Calculated properties

r2SCAN on HSE06 geometries run on wurtzite ZnO (P63mc), N on O's site next to a vacancy of O, charge +2, spin 1/2, about Cs symmetry, nucleus: Zn with 1 N at 1.88 Å and 2 O at 1.89 Å, 1.88 Å from the atom with the most spin (remark: the isotropic part lacks core polarization) finished: ⁶⁷Zn Fermi contact parameter a = -35.2 MHz, ⁶⁷Zn anisotropic hyperfine constant b (A∥ = a + 2b) = -4.07 MHz
r2SCAN on HSE06 geometries run on InGaZnO4 (P2/m), Zn on Ga's site next to Zn on Ga's site, Ga and Zn ordered in rows, charge 0, spin 1, about C2h symmetry, nucleus: Zn with 5 O at 1.96 to 2.20 Å, 2.04 Å from the atom with the most spin, mean of 4 alike (remark: the isotropic part lacks core polarization) finished: ⁶⁷Zn Fermi contact parameter a = -8.18 MHz, ⁶⁷Zn anisotropic hyperfine constant b (A∥ = a + 2b) = -0.75 MHz